crystal; space group; case; method; specific surface energy [J m⁻²]
Cs2Cd2OSe2(010) surface; C2/m; 10.8 Å film; DFT-PBEsol; 0.39
CoAl3(0001) surface; P63/mmc; 3.7 Å film; BEEF-vdW; 1.76